Task: estimate the DFT-HSE06 result for Er substituting for Si in sinoite (N2OSi2) (remark: not checked against measurements).
Answer: zero-phonon line (ZPL) for electron capture at q = 0 5.64 eV, d_FC (electron capture, initial charge state 0) 1.39 eV, average phonon energy for electron capture in charge state 0 78 meV, classical energy barrier to non-radiative electron capture by the defect in charge state 0 3.26 eV, emission peak energy for radiative electron capture in charge state 0 4.25 eV and emission bandwidth at room temperature for electron capture by a center of charge 0 0.81 eV

Task: estimate the r2SCAN on r2SCAN+rVV10 geometries result for a freestanding HfO2 membrane with (001) faces and 6 cation layers, derived from the polar oIII polymorph (Pca2_1) (c is the polar axis, F⁻ adsorption on the positive side and F-for-O substitution on the negative side, each at 2 per 26 Å², sides assigned from the as-cleaved polarization) (remark: not checked against measurements; the film left that phase as it relaxed, and what it became depends on the search; rough, as the bare film leaves this phase).
Answer: per-pair energy of placing charges on the bare film's surfaces by reaction with HF and elimination of H2O (negative means energetically favourable) -2.935 eV

Q: What does DFT (LDA) give for GaN (wurtzite), Y content 33.3% of cation sites ((0001) film, -3% biaxial strain, Ga32Y16N48 SQS cell, homogeneous polarization switching via the h-BN-like structure) (remark: not checked against measurements)?
A: The polarization switching barrier is 434.3 meV per formula unit and the relative energy of the reversed state (initial state = 0, dopants not redistributed) is 2.5 meV per formula unit.

Q: What does rev-vdW-DF2 give for Ta(CH3)3(NH3)Cl2 on N-terminated ε-TaN(10-11) (remark: some starts fell apart, so it may be short-lived)?
A: The longest Ta–Cl bond in the adsorbed species is 2.71 angstrom and the Ta–N bond length in the adsorbate is 2.31 angstrom.